First-principles data

[r²SCAN on r²SCAN+rVV10 geometries] Y_Hf–V_O complex at the 180° (100) domain wall in orthorhombic Pca2_1 HfO2, for a complex in the +1 charge state at (0.5, 0, 0.5) and (0.25, -0.25, 0.25) of the nonpolar parent cell, one per 51 Å² of wall, 3-fold oxygen site, tetragonal distortion unreversed, polar layers in registry (remark: not checked against measurements; uncorrected for its images' field, which can attract the wall): abs(ΔE) between the two domains = 0.249 eV
[PBEsol on r²SCAN+rVV10 geometries] La_Hf–V_O complex at the 180° (100) domain wall in orthorhombic Pca2_1 HfO2, with the tetragonal pattern reversed and the polar layers in register, charge +1, defect at (0, 0, 0) and (0.25, -0.25, -0.25) of the non-polar parent's cell, 3-fold O site, one defect per 51 Å² of wall (remark: not checked against measurements; uncorrected for its images' field, which can attract the wall): abs(ΔE) between the two domains = 0.208 eV
[LDA on r²SCAN+rVV10 geometries] Al on the Hf sublattice at the 180° domain boundary on (010) in polar orthorhombic HfO2 (Pca2_1, No. 29), tetragonal motif maintained across the boundary, polar layers not offset, defect with charge -1 at (0, 0, 0) in the paraelectric parent cell, 53 Å² of boundary per defect (remark: not checked against measurements; uncorrected for its images' field, which can attract the wall): abs(ΔE) between the two domains = 0.001 eV
[PBEsol on r²SCAN+rVV10 geometries] Y_Zr–V_O complex at the 180° (010) domain wall in orthorhombic Pca2_1 ZrO2, tetragonal distortion in antiphase across a Pbca-like boundary, polar layers not offset, net charge +1, pair at nonpolar parent coordinates (0, 0, 0) and (-0.25, -0.25, 0.25), O site of coordination number 3, 54 Å² of boundary per pair (remark: not checked against measurements; uncorrected for its images' field, which can attract the wall; the defect changes its form as the wall passes): abs(ΔE) between the two domains = 0.001 eV
[LDA on r²SCAN+rVV10 geometries] polar orthorhombic Pca2₁ Hf0.5Zr0.5O2 with an O vacancy at the 180° domain wall on (100), DW with tetragonal motif retained and polar layers lined up, [001] layered cation order, net defect charge 0 e, frac. coords (0.25, 0.25, 0.25) in the nonpolar parent, O site (CN 4), 51 Å² of DW per defect (remark: not checked against measurements): abs(ΔE) between the two domains = 0.044 eV
[r²SCAN+rVV10] La on the Hf sublattice at the 180° domain boundary on (100) in polar orthorhombic Hf0.5Zr0.5O2 (Pca2_1, No. 29), with the tetragonal pattern reversed and the polar layers in register, cations ordered in planes that alternate along c, charge -1, defect at (0, 0, 0) of the non-polar parent's cell, one defect per 51 Å² of wall (remark: not checked against measurements; uncorrected for its images' field, which can attract the wall): abs(ΔE) between the two domains = 0.002 eV